1. BiGeI6Tl [#149]: PET-OMat-S+D3(BJ) (machine-learned potential) second-order elastic constant C44 6.28 GPa, ν_VRH 0.378, polycrystalline longitudinal sound velocity 1.988 km s⁻¹, polycrystalline shear wave velocity 0.881 km s⁻¹, Debye temperature derived from elastic moduli 84.84 K
2. AgOY3 [#127], on the lattice of Y3CuO: PBEsol density of states within about 0.2 eV of the Fermi energy 0.708 states/eV per atom